DFT results

At the DFT-HSE06 level, triclinic ZnTa₂SO₅ (No. 1) (mid pair) shows a calculated widest gap near the Fermi level of 3.713 eV and a calculated gap between filled and empty levels of 3.713 eV.
At the DFT-HSE06 level, rhombohedral VAl₂B₂O₇ (No. 155) shows a calculated widest gap near the Fermi level of 3.556 eV, a calculated gap between filled and empty levels of 3.556 eV and a largest spin moment on one atom of 2.486 μB.
According to HSE06+D3(BJ), monoclinic ordered Sr₀.₅Ca₀.₅I₂ (No. 10) has a calculated widest gap near the Fermi level of 4.301 eV and a calculated gap between filled and empty levels of 4.301 eV.
In experiments on undoped MgSiO3 (enstatite, Pbca), the band gap is 8.8 eV (300 K, normal-incidence specular reflectance). At the DFT (LDA) level, Se substituting for Si in MgSiO3 post-perovskite (Cmcm) (8.33% Se) shows a calculated widest gap near the Fermi level of 3.098 eV and a calculated gap between filled and empty levels of 3.098 eV.